Compound & Symmetry & System & Functional & Remark & Lowest phonon resonance frequency (sharp or broad resonance) in the scattering phase shifts [THz] \\
\hline
C & Fd-3m & Mn on C's site, charge -1 & PBEsol (partly with r2SCAN force constants) + T-matrix & not checked against measurements; from a small supercell, whose images affect the defect strongly & 8.5 \\
4H-SiC & - & Na_Si center, 4H structure, k site of the Si sublattice, charge state 0, 2S = 3 & PBEsol (partly with r2SCAN force constants) + T-matrix & not checked against measurements; leaves out scattering by the defect's spin or reorientation; the change in the bonds probably reaches beyond the atoms calculated; from a small supercell, whose images affect the defect strongly & 4.9 \\